Computed values

gallium(III) nitride (GaN), complex formed by a F interstitial and a substitutional In impurity at the Ga site, charge 0, spin 1/2, about C1 symmetry, nucleus: Ga with 4 N at 1.93 to 1.95 Å, 4.54 Å from the atom with the most spin
functional: r2SCAN on HSE06 geometries
remark: this charge is never the stable one; the isotropic part lacks core polarization; in a test radical the isotropic part was over 25% off the all-electron value
isotropic ⁶⁹Ga hyperfine coupling a: 18.6 MHz
axial ⁶⁹Ga hyperfine coupling b (A∥ = a + 2b): 3.57 MHz